TiV3 [Cmcm, #63], (001) facet, 10.5 Å thick film | MEAM (force field) | surface energy: 2.54 J m-2
CaBiBS4 [C2/m] | r2SCAN+D3(BJ) | formation energy from the elements: -1.07 eV atom⁻¹
Ba3FeSb2O6 [P-3m1], (10-10) surface, 5.0 Å film | PBEsol (remark: not the ground state) | WF: 3.32 eV
orthorhombic LaYO3 [Pnma], Pb substituting for Y, 1 in 8 | r2SCAN | net spin magnetisation per cell: 1 Bohr magnetons | maximum atom-resolved spin moment: 0.207 Bohr magnetons
B2 TiCo [Pm-3m] | PBEsol | electronic density of states near the Fermi level (within about 0.4 eV): 1.130 states/eV per atom | DOS spin polarization near E_F: 13.29 % | maximum atom-resolved spin moment: 0.785 Bohr magnetons
ZrCo4Pd [F-43m, #216], neutral C interstitial (C_i), 24-atom supercell | v2-sregTM | electronic density of states near the Fermi level (within about 0.4 eV): 1.020 states/eV per atom | DOS spin polarization near E_F: -56.49 % | net spin magnetisation per cell: 21.39 Bohr magnetons | maximum atom-resolved spin moment: 1.705 Bohr magnetons
BiInMn2O6 [R3, #146], Mg substitutional on Mn (MgMn) (site 1 of 2), 1-in-8 replacement | TM (remark: doubtful: it includes the strain energy of another functional's geometry) | substitutional energy: -2.31 eV
Al3GaS4I4 [Cm, #8] | HSE06+D3(BJ) | formation energy from the elements: -1.12 eV atom⁻¹
La3SnO3 [P-1, #2], As substitutional on O (AsO) (site 3 of 3), 1-in-12 replacement | optB88-vdW (remark: doubtful: it includes the strain energy of another functional's geometry) | substitutional energy: 4.87 eV
RuFeIr3, thin (001)-oriented layer, with a thickness of about 10 Å, orientation given in the ordered crystal's own axes | PBEsol | unit-cell parameter a: 2.694 angstrom | unit-cell edge length b: 9.740 angstrom | mean nearest-neighbour (NN) spacing: 2.580 angstrom | thickness d from the bottommost to the topmost atom: 8.224 angstrom
LaRhPdP2, (100) film, about 8 Å thick (on the ordered crystal's own axes), with Y for the outermost La | HSE06 | WF: 4.44 eV
CaPdF4 [I4/mcm, #140], Bi substitutional on Ca (BiCa), 1-in-4 replacement | r2SCAN0 (remark: doubtful) | computed widest DOS gap near the Fermi level E_F: 1.693 eV
ZnWF6 [R-3, #148], Nb substitutional on W (NbW), 1-in-4 replacement | AM05 | electronic density of states near the Fermi level (within about 0.4 eV): 0.999 states/eV per atom
Mn3Fe2Co2 [R3m, #160] | MACE-MPA-0 (machine-learned potential) | lowest optical-branch frequency at the BZ center (negative for an imaginary mode): 62.64 1/cm
MgHf2Ir3 [P4/mmm, #123] | MGGAC | electronic density of states near the Fermi level (within about 0.2 eV): 0.382 states/eV per atom
ZrNiGe [P63mc, #186], (11-20) facet, 8.1 Å thick film | r2SCAN+rVV10 | WF: 4.19 eV
WMo9 [P4/mmm, #123] | PET-OMat-S (machine-learned potential) | formation energy from the elements: 0.00 eV atom⁻¹
Ba4PtP [C2/c], (001) surface, 6.3 Å film | r2SCAN | mean nearest-neighbour (NN) spacing: 3.073 angstrom | film thickness t from the outermost nuclear positions: 3.344 angstrom | shortest nearest-neighbor distance: 3.050 angstrom
Sc6Zr2Ag [P-62m, #189], (10-10) facet, 21.8 Å thick film | PBEsol | electronic density of states near the Fermi level (within about 0.2 eV): 1.370 states/eV per atom
Pd3Au13 [Amm2, #38], neutral vacant Pd site (VPd) (next to 11 Au and 1 Pd), 32-atom supercell | PBEsol | electronic density of states near the Fermi level (within about 0.4 eV): 0.317 states/eV per atom
Ba3P2O8 [R-3m] | r2SCAN+D3(BJ)-ATM | computed widest DOS gap near the Fermi level E_F: 5.928 eV | computed energy gap between occupied and unoccupied states: 5.928 eV
YCuPb [P63mc], (10-10) surface, 3.9 Å film | r2SCAN | mean nearest-neighbour (NN) spacing: 2.717 angstrom | film thickness t from the outermost nuclear positions: 2.809 angstrom | shortest nearest-neighbor distance: 2.605 angstrom
TaV2SnS8 [P2/m, #10] | r2SCAN+D3(BJ) | unit-cell parameter a: 6.051 angstrom | unit-cell edge length b: 3.426 angstrom | unit-cell edge length c: 11.49 angstrom | density ρ: 4.586 g/cc | mean nearest-neighbour (NN) spacing: 2.426 angstrom | β (conventional cell): 90.08 deg
CoPt3Ni4 [Cm, #8], Pb substitutional on Pt (PbPt) (site 3 of 3), 1-in-12 replacement | PBEsol | unit-cell parameter a: 15.29 angstrom | unit-cell edge length b: 3.725 angstrom | unit-cell edge length c: 3.606 angstrom | average nearest-neighbor distance at the 12-coordinate dopant site: 2.672 angstrom | per-atom volume change ΔV/V_0: 1.480 %
Fe2Nb2O7 [C2/m, #12], (010) facet, 4.0 Å thick film | HSEsol (remark: doubtful: this k-mesh is coarse for a metal) | electron affinity χ: 3.59 eV
ZrTi2C3 [I4/mmm, #139], (110) facet, 8.9 Å thick film | r2SCAN+SOC | computed band-gap energy: 0.00 eV
Ag4Cu [Cmcm, #63], (001) facet, 6.0 Å thick film | LDA (remark: doubtful: the k-mesh, or the interpolation on it, may be too coarse) | electronic density of states near the Fermi level (within about 0.2 eV): 0.343 states/eV per atom
zirconium disilicide (ZrSi2) [C2/c, #15], Sb substitutional on Si (SbSi) (next to 2 Si and 6 Zr), 1-in-20 replacement | HSE06 | electronic density of states near the Fermi level (within about 0.4 eV): 0.258 states/eV per atom
magnesium telluride (MgTe) [R-3m, #166], neutral F interstitial (F_i), 28-atom supercell | LDA (remark: doubtful) | net spin magnetisation per cell: 0.000 Bohr magnetons | maximum atom-resolved spin moment: 0.000 Bohr magnetons
TlI3 [Pnma] | HSE12 | computed band-gap energy: 2.90 eV
scheelite-type barium molybdate(VI) [I41/a, #88], Ni substitutional on Mo (NiMo), 1-in-4 replacement | r2SCAN | substitutional energy: 10.28 eV
TiFe4In [F-43m, #216], neutral Ti on the In site (TiIn), 24-atom supercell | MGGAC (remark: doubtful) | electronic density of states near the Fermi level (within about 0.4 eV): 0.663 states/eV per atom | DOS spin polarization near E_F: -30.68 % | net spin magnetisation per cell: 31.26 Bohr magnetons | maximum atom-resolved spin moment: 2.580 Bohr magnetons